DFT results

| Compound | Symmetry | System | Method | Remark | Result |
|---|---|---|---|---|---|
| defect zinc-blende Si3P4 | - | -1.5% (110) biaxial strain | PBEsol on HSE06 bands with spin–orbit coupling | - | electron mobility at 300 K (normal to the strained plane) 614.8 cm²/(V s); hole mobility at 300 K (mean over directions) 224.4 cm²/(V s); hole mobility at 300 K (in the strained plane, on average) 290.4 cm²/(V s); hole mobility at 300 K (normal to the strained plane) 92.37 cm²/(V s) |
| Al3NPAs | Imm2 | -1% biaxial strain in the (001) plane | PBEsol on HSE06 bands with spin–orbit coupling | doubtful | electron mobility at 300 K (normal to the strained plane) 1324 cm²/(V s) |